First-principles data

[DFT-LDA] NaHTe (space group P21/m): formation energy = -0.4 eV per atom
[PET-OMAD-S+D3(BJ) (machine-learned potential)] HIOZr (space group R3̄m), 8 GPa: volume = 14 Å³ per atom
[rev-vdW-DF2] O₄Pb₂Sn (space group P1): calculated band gap = 1.9 eV
[vdW-DF3-opt2] Ga₄NP₃ (space group P3m1): calculated band gap = 0.0 eV
[OFR2] COZr₂ (space group R3m), cell parameters taken from Ti₂CO: calculated band gap = 0.0 eV
[r²SCAN+D3(BJ)-ATM] Ag₃LiS₂Se₂Ti (space group Cmm2): hole mass (harmonic mean over directions) = 0.623 m_e, highest zone-centre vibration of the computed cell = 356.8 cm⁻¹
[r²SCAN+rVV10] Be₃Mn₃Se₄Te₂ (space group P3m1) (remark: not the ground state): formation energy = -0.6 eV per atom
[SevenNet-0 (machine-learned potential)] HfSbY (space group I4/mmm): highest zone-centre vibration of the computed cell = 158.5 cm⁻¹
[LDA+U] LiNbO3-type MgO₃Ti (space group R3c), [112̄0] axis strained by +2%, remaining dimensions unchanged: calculated smallest direct gap = 4.004 eV; vs observed: unstrained MgO3Ti (geikielite, R-3): band gap 3.7 eV
[WC] AsBaCa₈P₅ (space group P1) (remark: doubtful: it includes the strain energy of another functional's geometry): energy of mixing from BaCa8As6 and BaCa8P6 in the R-3 structure = 1.020 meV/atom
[r2SCAN meta-GGA] CaMg₃ (space group Pm3̄m), cell parameters taken from Mg₃Y: density of states within about 0.2 eV of the Fermi level = 0.561 states/eV per atom, Drude plasma energy (mean over directions) = 6.447 eV, resistivity times mean free path, ρλ (mean over directions) = 10.19 10⁻¹⁶ Ω m²
[DFT (PBEsol)] CaIr₂Nb₂ (space group I4/mmm): bulk modulus = 160 GPa
[PET-OMat-S (machine-learned potential)] AuBa₄Mg₂PtSn₄ (space group Imm2): volume = 34 Å³ per atom
[r2SCAN meta-GGA] BRh (space group P6̄m2): density = 9.076 g/cm³, mean distance to the nearest neighbour = 2.189 Å, lattice constant a = 2.973 Å, lattice constant c = 2.718 Å, mean distance from the Rh site to its 6 nearest neighbours = 2.189 Å
[N12] ordered InAs₀.₇₅P₀.₂₅ (space group Cm): formation energy = -0.2 eV per atom
[HSE06 hybrid DFT] Cu₂GeMgSSe₃ (space group Cm), 2 GPa: volume = 21 Å³ per atom
[HISS] In₅N₃P₂ (space group R3̄m): density of states within about 0.2 eV of the Fermi level = 0.154 states/eV per atom
[r2SCAN meta-GGA] ordered Ta₀.₅Nb₀.₅Pt (space group C2/m), biaxial ε∥ = +0.8%, (001) plane: longest distance from Pt to its first shell of neighbours = 2.924 Å, strain normal to the (001) plane = -0.587 %
[DFT (PBEsol)] CoSiTl (space group P2₁/m): bulk modulus = 100 GPa
[DFT (PBEsol)] O₆SeTe (space group R3̄) (remark: without LO-TO splitting): highest zone-center phonon = 741 cm⁻¹
[HISS] zircon-type LuO₄V (space group I4₁/amd): calculated band gap = 5.4 eV; vs observed: band gap 3.8 eV (single crystal)
[r2SCAN meta-GGA] CaMgSe₃Sr (space group C2/c): mean electronic relative permittivity = 5.247, long-wavelength refractive index (mean over directions) = 2.291
[AM05] CsKS (space group P4/nmm): calculated smallest direct gap = 2.393 eV
[SG4] Pt6AuSb (space group Fm-3m): volume = 16 Å³ per atom
[MACE-MPA-0 (machine-learned potential)] ordered Mg₀.₄Zn₀.₆O (space group R3m): shear modulus (Hill average) = 44.25 GPa, Young's modulus (Hill average) = 118.8 GPa, elastic constant C11 = 191.8 GPa, elastic constant C12 = 107.0 GPa, elastic constant C13 = 80.20 GPa, elastic constant C33 = 210.3 GPa
[MACE-MPA-0 (machine-learned potential)] ordered In₁.₅Al₀.₅Se₃ (space group R3): shear modulus (Hill average) = 12.15 GPa, Young's modulus (Hill average) = 34.07 GPa, elastic constant C11 = 88.20 GPa, elastic constant C12 = 59.96 GPa, elastic constant C13 = 36.89 GPa, elastic constant C33 = 83.48 GPa
[SOGGA11] FGeSr (space group R3̄m) (remark: doubtful: it relaxed to a cell whose proportions differ from the given one's by over 8%): elastic Debye temperature = 275.3 K
[MACE-MPA-0 (machine-learned potential)] Ti2MoB6 (space group P6/mmm): lowest optical phonon at the zone centre (negative if imaginary) = 227.8 cm⁻¹
[DFT (PBEsol)] CuW₅ (space group Cmmm) (remark: without LO-TO splitting): highest zone-center phonon = 207 cm⁻¹
[DFT (PBEsol)] BiLi₃O₉Ta₂ (space group P3̄m1): volume = 13 Å³ per atom
[TPSS] Co₂VZr₃ (space group Fmm2): density of states within about 0.4 eV of the Fermi level = 1.295 states/eV per atom
[DFT (PBEsol)] Cd₂In₃MgSc₆ (space group C2/m): formation energy = -0.4 eV per atom